At the PBE0-D3(BJ) level, the gas-phase reaction CH4 → CH3 + H shows a r(C-H), leaving ligand, reactant geometry of 1.089 Å, a total Wiberg-Mayer bond order to the dissociating ligand of 0.96, a relaxed stretching force constant of the bond being broken of 538 N/m, a QTAIM charge of the leaving ligand in the reactant of 0.00 e and a De to unrelaxed fragments of 488 kJ mol⁻¹.